When Nb on Si's site in α-quartz SiO2 [P3221] (net spin 2 μB at charge -1 and 1 μB at charge -2) is calculated with HISS (remark: such values missed their lab check), the optical ionization energy (vertical) for electron detrapping from charge -2 is 4.59 eV and the vertical emission energy for radiative hole capture at charge state -2 is 4.39 eV.
When Mo-site Mg impurity at the mixed dislocation (b = 1/2⟨111⟩, character angle 71°) in cubic Mo [No. 229] (b = 1/2⟨111⟩, line direction ⟨111⟩, slip plane (110), defect spacing of 8.1 Å along the line) is calculated with PBEsol (remark: the same calculation in r2SCAN missed its lab check in other metals), the defect–dislocation interaction energy, with attraction counted as positive is 0.50 eV.
When monoclinic (P21/c) Hf0.5Zr0.5O2 with Gd on 12.5% of the cation sites and compensating vacancies on 3.12% of the O sites (clamped to the polar phase's (001) plane at +2% biaxial strain, in its own lowest orientation, one quasi-random Hf14Zr14Gd4O62 cell) is calculated with r2SCAN+rVV10, the average volume per cation is 35.61 Å³ and the mean in-plane stress (tensile positive) is 0.2 GPa.
When the gas-phase reaction Zr(MeCp)2Me(OMe) + H2O → Zr(MeCp)Me(OH)(OMe) + MeCpH is calculated with r2SCAN-D4//PBE0-D3(BJ) (remark: not checked against measurements), the ΔH(298 K) of reaction is 17.4 kJ mol⁻¹.